| compound | space group | functional | result |
|---|---|---|---|
| rhombohedral AlF6Rh | R-3 | r2SCAN meta-GGA | electron effective mass for density of states calculations 13 m0; effective density of states at the conduction band edge at 300 K 1.1e+21 per cm³; energy distance from the lowest conduction band to the next 0.12 eV; m_h 9.6 m0; DOS effective mass m*_DOS (holes) 17 m0; valence-band effective DOS at 300 K 1.8e+21 per cm³ |
| Ca3Mg2Ag7 | R-3m | r2SCAN meta-GGA | volume per atom 21.8 Å³/atom |
| orthorhombic BaCdSb2Sr | Cmc21 | r2SCAN+rVV10 | ratio of bulk to shear moduli (K/G) 1.66; P-wave velocity V_P 3.38 km s⁻¹; v_t 1.96 km s⁻¹; mean sound velocity v_m 2.17 km s⁻¹; Debye temperature (Θ_D) 198 K; amorphous limit of the lattice thermal conductivity 0.38 W/(m·K) |
| Zn(NH3)CO3 | Pna21 | r2SCAN+rVV10 | average QTAIM charge of Zn 1.33 e; average QTAIM charge of C 2.37 e; average QTAIM charge of O -1.29 e; average QTAIM charge of N -1.21 e; average QTAIM charge of H 0.45 e |
| hexagonal Ca2GeMg2Si | P-6m2 | r2SCAN meta-GGA | resistivity–mean free path product along the worst axis 78.5 ×10⁻¹⁶ Ω m² |
| Ni3Ir | I4/mmm | r2SCAN meta-GGA | K_0 243 GPa |
| LaNbGe | P4/nmm | r2SCAN meta-GGA | ε_2 at 0.5 eV excluding the intraband (Drude) term 22; ε_2 at 0.75 eV excluding the intraband (Drude) term 18; ε_2 at 1 eV excluding the intraband (Drude) term 17; ε_2 at 1.25 eV excluding the intraband (Drude) term 17; ε_2 at 1.5 eV excluding the intraband (Drude) term 19; ε_2 at 2 eV excluding the intraband (Drude) term 21 |
| monoclinic C5H12BrNO | P21/m | r2SCAN+SOC | SOC-induced valence-band spin splitting 0.00 meV; linear spin-splitting coefficient for holes 0.00 eV Å; energy separation of the spin-split conduction bands 0.00 meV; k-linear conduction-band spin-splitting coefficient 0.00 eV Å |
| Ti3FeB7 | Cmcm | r2SCAN meta-GGA | optical dielectric constant (real part, 633 nm) 4.4; absorptive part ε_2 of the complex permittivity for 633 nm light 21 |
| CsNiPaTe3 | P21/m | r2SCAN+rVV10 | Ni quadrupolar coupling constant C_Q (absolute value) 18.9 MHz; frequency of the uppermost Ni NQR line 9.93 MHz |
| monoclinic CS5Y6 | C2/m | r2SCAN meta-GGA | reflectance dip wavelength 510 nm; R_min at the reflectivity dip 8 % |
| CaYPt2In4 | Amm2 | r2SCAN meta-GGA | volume per atom 22.3 Å³/atom |
| tetragonal Ga2Ni | I4/mmm | r2SCAN meta-GGA | absorption cross section per unit volume of a small sphere in water from 400 to 700 nm 16 μm²/μm³; absorption cross section per unit volume of a small sphere in water from 700 to 1350 nm 6.1 μm²/μm³ |
| orthorhombic CaPt10Y | Pmmm | r2SCAN meta-GGA | bare plasma frequency ω_pl 5.10 eV; rms electron group velocity at E_F 5.17 ×10⁵ m/s; bulk resistivity × electron mean free path 10.5 ×10⁻¹⁶ Ω m²; smallest intraband plasma frequency 4.50 eV; ħω_p (max) 6.09 eV; electrical resistivity times electron mean free path (ρ·λ) for transport along the best axis 7.26 ×10⁻¹⁶ Ω m² |
| cubic CoFeGeMn | F-43m | r2SCAN meta-GGA | n(Mn 3d) per atom summed over filled states 5.8; occupied Mn 3d band centre relative to E_F -2.43 eV; n(Fe 3d) per atom summed over filled states 7.1; occupied Fe 3d band centre relative to E_F -1.63 eV; n(Co 3d) per atom summed over filled states 8.0; occupied Co 3d band centre relative to E_F -1.94 eV |
| rhombohedral CrHf2V3 | R-3m | r2SCAN meta-GGA | bare plasma frequency ω_pl 3.11 eV; rms electron group velocity at E_F 2.08 ×10⁵ m/s; bulk resistivity × electron mean free path 12.1 ×10⁻¹⁶ Ω m²; smallest intraband plasma frequency 3.03 eV; ħω_p (max) 3.14 eV; electrical resistivity times electron mean free path (ρ·λ) for transport along the best axis 12.0 ×10⁻¹⁶ Ω m² |
| monoclinic Mg3MnSe4 | P2/c | r2SCAN meta-GGA | magnetization M 0.00 Bohr magnetons per atom |
| tetragonal AuGaV2 | P4/mmm | r2SCAN meta-GGA | average QTAIM charge of V 0.82 e; average QTAIM charge of Au -1.50 e; average QTAIM charge of Ga -0.15 e |
| Ca2YScS4 | P2/m | r2SCAN meta-GGA | n(Y 4d) per atom summed over filled states 2.2; n(Sc 3d) per atom summed over filled states 1.9; occupied Sc 3d band centre relative to E_F -3.30 eV; n(S 3p) per atom summed over filled states 5.0; occupied S 3p band centre relative to E_F -5.07 eV |
| tetragonal FeNi6V | P4/mmm | r2SCAN meta-GGA | K_0 226 GPa |
| orthorhombic Co4Ge2Si2Zr3 | Immm | r2SCAN meta-GGA | minimum Co–Si interatomic distance 2.35 angstrom; minimum Co–Ge interatomic distance 2.41 angstrom; minimum Zr–Ge interatomic distance 2.72 angstrom; minimum Zr–Si interatomic distance 2.76 angstrom |
| BiCoSeO6 | P-31c | r2SCAN+U | O quadrupolar coupling constant C_Q (absolute value) 8.10 MHz; frequency of the uppermost O NQR line 2.14 MHz |
| monoclinic BiNb2Ti6 | P21/m | r2SCAN meta-GGA | n(Ti 3d) per atom summed over filled states 2.9; occupied Ti 3d band centre relative to E_F -1.17 eV; n(Nb 4d) per atom summed over filled states 4.5; occupied Nb 4d band centre relative to E_F -1.58 eV; n(Bi 6s) per atom summed over filled states 1.6; occupied Bi 6s band centre relative to E_F -12.02 eV |
| orthorhombic Ir3LaMg3Y2 | Amm2 | r2SCAN meta-GGA | shear elastic modulus 38.6 GPa; Young's modulus E 102 GPa; Poisson coefficient 0.32; D_calc 8.45 g cm⁻³; bulk modulus 92.9 GPa; universal anisotropy index A^U 0.32 |